First-principles data

| compound | method | remark | forward barrier from the local minimum just before the transition state [eV] | reverse barrier from the local minimum just after the transition state [eV] |
|---|---|---|---|---|
| reaction TaHBr4* + H* → TaBr4* + H2* on Al3Ta(110) | non-spin-polarized r2SCAN+rVV10//rev-vdW-DF2 | the same calculation in rev-vdW-DF2 missed its lab check; these minima needn't be the lowest | 1.125 | 1.412 |